* Ge7 Sn5 (P3): r²SCAN a 7.388 Å, unit-cell edge length c 7.048 Å
* Al5 In1 Sb6 (P31m): PET-OMAD-S+D3(BJ) (machine-learned potential) atomic volume 29 A^3/atom
* Au1 Hf1 Zn4 (P6/mmm), neutral Au-on-Hf antisite, 36-atom cell, μi = μi(pure element): SevenNet-l3i5 (machine-learned potential) E_form 1.2 eV
* RhPt2Zn, (100) film, about 8 Å thick ({110} on the underlying tetragonal axes), with Ir for the outermost Pt: LDA E_vac − EF 5.5 eV
* Cd2 S2 Se1 Zn1 (Cmc21): r²SCAN E_form -0.8 eV/atom
* Au1 Ba2 Cu1(010) (Amm2), 9.1 Å thick film: GGA-PBEsol (remark: doubtful) average DOS within approximately ±0.2 eV of the Fermi level 0.898 states/eV per atom
* N1 Sc1 Zr1 (P3m1), C atom occupying a N lattice site, 1 in every 9 substituted: HISS average DOS within approximately ±0.4 eV of the Fermi level 0.464 states/eV per atom
* Co4 Fe3 Pt1 (I4/mmm), neutral Co-on-Fe antisite (14-fold site), 32-atom cell, μi = μi(pure element): vdW-DF2 (remark: doubtful: it includes the strain energy of another functional's geometry) E_form 0.2 eV
* C2 Cr1 Mo3 N2 (P3m1): r²SCAN atomic volume 10 A^3/atom
* CoPt3 (Pm-3m), Ti substituting for Co, 25% Ti: GGA-PBEsol a 3.850 Å, average of the 12 shortest interatomic distances from the doping site 2.727 Å, ΔV_atom/V_atom 1.506 %
* In1 N1 Zr2(001) (Cmcm), 4.6 Å thick film: HSEsol average DOS within approximately ±0.2 eV of the Fermi level 0.356 states/eV per atom
* Hf3TiMn3Ir (Pmmm): PBEsol+DMFT theoretical band gap Eg 0.0 eV
* Se3 Sn2(001) (Pnma), 7.1 Å thick film: r²SCAN E_vac − E_VBM 5.7 eV
* Fe6 Ge4 Mg1(10-11) (R-3m), 8.4 Å thick film: MACE-MPA-0 (machine-learned potential) surface energy per unit area 1.4 J m⁻²
* Fe1 Ir1 Ti2 (P4/mmm), neutral vacancy on the Fe sublattice, 32-atom cell, μi = μi(pure element): MS0 (remark: doubtful: it includes the strain energy of another functional's geometry) E_form 1.5 eV
* Ag1 Al3 Ni2 (P4/mmm): r²SCAN atomic volume 13 A^3/atom
* Li4 N6 Si2 Sr3 (C2/m): PBEsol+U theoretical largest spacing between adjacent energy levels near the Fermi level 2.009 eV, theoretical gap between the highest occupied and lowest unoccupied levels 2.009 eV
* Hf1 Se8 Ti2 Zr1 (C2/m), 2D sheet, 2-layer-thick film: r²SCAN+rVV10 energy of cleavage 0.3 J m⁻²
* Al1 Sc2 Si2 (C2/m), Ge atom occupying a Si lattice site, 1 in every 12 substituted: r²SCAN a 6.786 Å, lattice parameter b 8.076 Å, unit-cell edge length c 3.935 Å, average of the 9 shortest interatomic distances from the doping site 2.740 Å, ΔV_atom/V_atom 0.452 %
* Al5 In1 P4 Sb2 (P3m1), Ga atom occupying an Al lattice site (site 1 of 5), 1 in every 15 substituted: GGA-PBEsol energy of substitution 0.4 eV
* ordered WS1.5Te0.5 (P2/m), 2D sheet, 3-layer-thick film: LDA hole effective mass mh* harmonically averaged over directions 0.925 m₀
* MoPt2SeS4Te (P1): rev-vdW-DF2 E_form -0.4 eV/atom
* Cu2 La2 O5 (Pbam), B atom occupying a Cu lattice site, 1 in every 8 substituted: r²SCAN+SOC energy of substitution -3.4 eV
* CaMgSc2Zn4 (R-3m), (10-10) surface, 6.8 Å film: r²SCAN+rVV10 E_vac − EF 3.4 eV
* Co4 Fe3 Mn5 Si2 Sn2 (I-42m): GGA-PBEsol net magnetization 0.9 μB per atom
* Co1 P1 Sc1 (Pnma): LDA theoretical band gap Eg 0.0 eV
* Ge3 Si3 V1 W2(110) (I4mm), 6.8 Å thick film: GAM theoretical band gap Eg 0.0 eV
* La1 Nb2 Ni9 (C2/m), neutral vacancy on the Ni sublattice (10-fold site), 36-atom simulation cell: BEEF-vdW average DOS within approximately ±0.4 eV of the Fermi level 1.138 states/eV per atom
* double perovskite Cs2NaYCl6: GGA-PBEsol bulk modulus B 21 GPa
* Cu1 Ta1 Zn2 (P4/mmm): MACE-MPA-0 (machine-learned potential) E_form -0.1 eV/atom
* Bi1 Ti6 Zn1 (P-6m2), Ag atom occupying a Bi lattice site, 1 in every 6 substituted: r²SCAN a 5.808 Å, unit-cell edge length c 4.731 Å, average of the 12 shortest interatomic distances from the doping site 2.874 Å, ΔV_atom/V_atom -0.819 %
* Al1 N1 Zr6(11-20) (R-3), 8.4 Å thick film: PET-OMAD-S (machine-learned potential) surface energy per unit area 1.8 J m⁻²